Crystal & Symmetry & Case & Theory & Remark & Result \\
\hline
cubic RuAl (ruthenium aluminide) & Pm-3m & step along [010] on the Al-ended (100) surface, unreconstructed, one layer high, from the vicinal (201) surface with terraces 6.0 Å wide, second lowest-energy edge termination in PBEsol at midway chemical potentials, whose least coordinated atom is Al with 8 neighbours, with 0.5 fewer Al atoms per period than the crystal and its terraces would have, for the Al atom with 8 neighbours within 3.09 Å & PBEsol & - & outward displacement from the bulk position normal to the vicinal surface -0.16 Å; average bond length change relative to bulk -2.4 % \\
cubic TiN (titanium nitride) & Fm-3m & (311) facet, 15.3 Å slab cleaved between layers 0.64 Å apart to expose N and Ti on opposite faces, positions optimized in the 1×1 cell, titanium lying 1.55 Å below the highest atom of the nitrogen face & r²SCAN & r2SCAN probably overstates the clean faces' magnetism & z − z$_{bulk}$ (z along the outward surface normal) 0.17 Å; in-plane shift Δr$_{∥}$ from the bulk lattice site 0.03 Å; QTAIM atomic charge 1.96 e; shortest Ti-N interatomic distance 1.93 Å; magnetic moment on the atom 0.00 μ_B \\